Calculated properties

Task: estimate the HSE06 result for Ge1 Mg2 O6 Sn1 (C2/m, monoclinic) (remark: doubtful: it includes the strain energy of another functional's geometry).
Answer: mixing energy relative to MgGeO3 and MgSnO3 in the Cmcm structure 11.93 meV per atom